First-principles data

HI(a) → H(a) + I(a) on the Mo(110) surface predosed with bromine to a coverage of 6.2 atoms/nm², supercell area of 1.12 nm²
functional: harmonic transition-state theory on optB88-vdW//rev-vdW-DF2
remark: the same calculation in rev-vdW-DF2 missed its lab check on clean surfaces' barriers; any barrier to entering the layer is left out; the saddle is mainly another motion than the bond's breaking
log10(reaction probability per collision from the gas) at 300 °C, site blocking by the layer ignored: 0.0

HCOOH* → HCOO* + H* step on the (101̄5) facet of Ru precovered with 0.6 p-cymene per nm², 1.69 nm² cell, cymene: p-cymene
functional: harmonic transition-state theory on r2SCAN+rVV10//rev-vdW-DF2
remark: the same calculation in rev-vdW-DF2 missed its lab check on clean surfaces' barriers; the search may have missed a lower arrangement of the layer; any barrier to entering the layer is left out
log10(reaction probability per collision from the gas) at 300 °C, site blocking by the layer ignored: 0.0

the reaction RhCl(CO)2* → RhCl(CO)* + CO* on Rh(211) precovered with 3.7 Si per nm², 1.07 nm² cell
functional: harmonic transition-state theory on RPBE//rev-vdW-DF2
remark: may be too fast, as any rise to the separated fragments isn't counted
log₁₀ of the surface reaction probability per collision from the gas phase at 300 °C: 0.0

NH₃* → NH₂* + H* on Ir(211) at a MeCp precoverage of 1.6 nm⁻², supercell area of 1.82 nm²
functional: harmonic transition-state theory on rev-vdW-DF2
remark: this method missed its lab check on clean surfaces' barriers; any barrier to entering the layer is left out
log10(reaction probability per collision from the gas) at 300 °C, site blocking by the layer ignored: -0.1